DFT results

crystal  symmetry  functional  result
Fr2UTe3O12  R-3m, No. 166  DFT-r2SCAN  U-6d N(E_F) per eV per U atom 0.040; U-5f N(E_F) per eV per U atom 0.34; Te-5s N(E_F) per eV per Te atom 0.15; Te-5p N(E_F) per eV per Te atom 0.016; O-2p N(E_F) per eV per O atom 0.048
Ca3Pd7P2  Cmmm, No. 65  DFT-r2SCAN  Ca-3d N(E_F) per eV per Ca atom 0.27; Pd-4d N(E_F) per eV per Pd atom 0.34; P-3p N(E_F) per eV per P atom 0.72
Ag4Au3Zn  Immm, No. 71  DFT-r2SCAN  Ag-4d N(E_F) per eV per Ag atom 0.042; Au-5d N(E_F) per eV per Au atom 0.074; Zn-3d N(E_F) per eV per Zn atom 0.004
Y2Fe3Sn5  C2/m  DFT-r2SCAN  Y-4d N(E_F) per eV per Y atom 0.46; Fe-3d N(E_F) per eV per Fe atom 0.67; Sn-5s N(E_F) per eV per Sn atom 0.038; Sn-5p N(E_F) per eV per Sn atom 0.17
Ti6AlP2  P-62m, No. 189  DFT-r2SCAN  Ti-3d N(E_F) per eV per Ti atom 0.50; Al-3p N(E_F) per eV per Al atom 0.062; P-3p N(E_F) per eV per P atom 0.044
Sr2NiRhSn4  Amm2  DFT-r2SCAN  Sr-4d N(E_F) per eV per Sr atom 0.29; Ni-3d N(E_F) per eV per Ni atom 0.45; Rh-4d N(E_F) per eV per Rh atom 0.46; Sn-5s N(E_F) per eV per Sn atom 0.054; Sn-5p N(E_F) per eV per Sn atom 0.33
Y2Ni3IrGe4  P-4m2, No. 115  DFT-r2SCAN  Y-4d N(E_F) per eV per Y atom 0.55; Ni-3d N(E_F) per eV per Ni atom 0.40; Ir-5d N(E_F) per eV per Ir atom 0.60; Ge-4s N(E_F) per eV per Ge atom 0.032; Ge-4p N(E_F) per eV per Ge atom 0.26
MgAu2Ga2  P63/mmc  DFT-r2SCAN  Au-5d N(E_F) per eV per Au atom 0.088; Ga-4s N(E_F) per eV per Ga atom 0.088; Ga-4p N(E_F) per eV per Ga atom 0.53
La2Ir4GeP3  P-4m2, No. 115  DFT-r2SCAN  La-5d N(E_F) per eV per La atom 0.69; La-4f N(E_F) per eV per La atom 0.12; Ir-5d N(E_F) per eV per Ir atom 0.43; Ge-4s N(E_F) per eV per Ge atom 0.086; Ge-4p N(E_F) per eV per Ge atom 0.34; P-3p N(E_F) per eV per P atom 0.29
Y4CoAu  P-1  DFT-r2SCAN  Y-4d N(E_F) per eV per Y atom 0.75; Co-3d N(E_F) per eV per Co atom 0.35; Au-5d N(E_F) per eV per Au atom 0.068
ZrCo6Zn5  Cmmm, No. 65  DFT-r2SCAN  Zr-4d N(E_F) per eV per Zr atom 0.25; Co-3d N(E_F) per eV per Co atom 0.80; Zn-3d N(E_F) per eV per Zn atom 0.024
La2NiPd3Ga4  P-4m2  DFT-r2SCAN  La-5d N(E_F) per eV per La atom 0.87; La-4f N(E_F) per eV per La atom 0.090; Ni-3d N(E_F) per eV per Ni atom 0.71; Pd-4d N(E_F) per eV per Pd atom 0.21; Ga-4s N(E_F) per eV per Ga atom 0.052; Ga-4p N(E_F) per eV per Ga atom 0.62
TiFeNi14  P4/mmm  DFT-r2SCAN  Ti-3d N(E_F) per eV per Ti atom 0.47; Fe-3d N(E_F) per eV per Fe atom 0.40; Ni-3d N(E_F) per eV per Ni atom 1.13
CaAu10In  Pmmm, No. 47  DFT-r2SCAN  Ca-3d N(E_F) per eV per Ca atom 0.24; Au-5d N(E_F) per eV per Au atom 0.098; In-5s N(E_F) per eV per In atom 0.12; In-5p N(E_F) per eV per In atom 0.78
La4AgGeN  Cmcm, No. 63  DFT-r2SCAN  La-5d N(E_F) per eV per La atom 0.18; La-4f N(E_F) per eV per La atom 0.014; Ag-4d N(E_F) per eV per Ag atom 0.016; Ge-4s N(E_F) per eV per Ge atom 0.001; Ge-4p N(E_F) per eV per Ge atom 0.015; N-2p N(E_F) per eV per N atom 0.014
Mg2Au3Ga  P-3m1, No. 164  DFT-r2SCAN  Au-5d N(E_F) per eV per Au atom 0.059; Ga-4s N(E_F) per eV per Ga atom 0.12; Ga-4p N(E_F) per eV per Ga atom 0.40
SrAuAl  P4/nmm, No. 129  DFT-r2SCAN  Sr-4d N(E_F) per eV per Sr atom 0.64; Au-5d N(E_F) per eV per Au atom 0.073; Al-3p N(E_F) per eV per Al atom 0.54
LaScAu2  P4/mmm, No. 123  DFT-r2SCAN  La-5d N(E_F) per eV per La atom 1.00; La-4f N(E_F) per eV per La atom 0.13; Sc-3d N(E_F) per eV per Sc atom 0.63; Au-5d N(E_F) per eV per Au atom 0.075
Ac3Ni2ScO9  P-3m1  r2SCAN+U  Ni-3d N(E_F) per eV per Ni atom 0.11; Sc-3d N(E_F) per eV per Sc atom 0.017; Ac-6d N(E_F) per eV per Ac atom 0.001; Ac-5f N(E_F) per eV per Ac atom 0.001; O-2p N(E_F) per eV per O atom 0.056
Sc6MgCu5  Cmmm, No. 65  DFT-r2SCAN  Sc-3d N(E_F) per eV per Sc atom 0.84; Cu-3d N(E_F) per eV per Cu atom 0.096
SrNi2Ga5  Immm, No. 71  DFT-r2SCAN  Sr-4d N(E_F) per eV per Sr atom 0.20; Ni-3d N(E_F) per eV per Ni atom 0.30; Ga-4s N(E_F) per eV per Ga atom 0.032; Ga-4p N(E_F) per eV per Ga atom 0.20
Yb7Al5Ge8  C2/m, No. 12  DFT-r2SCAN  Yb-5d N(E_F) per eV per Yb atom 0.17; Yb-4f N(E_F) per eV per Yb atom 1.13; Al-3p N(E_F) per eV per Al atom 0.072; Ge-4s N(E_F) per eV per Ge atom 0.007; Ge-4p N(E_F) per eV per Ge atom 0.14
Zr6NiSb2  P-62m  DFT-r2SCAN  Zr-4d N(E_F) per eV per Zr atom 0.90; Ni-3d N(E_F) per eV per Ni atom 0.42; Sb-5s N(E_F) per eV per Sb atom 0.007; Sb-5p N(E_F) per eV per Sb atom 0.071
LaNi2Au3  P6/mmm, No. 191  DFT-r2SCAN  La-5d N(E_F) per eV per La atom 0.44; La-4f N(E_F) per eV per La atom 0.048; Ni-3d N(E_F) per eV per Ni atom 0.27; Au-5d N(E_F) per eV per Au atom 0.062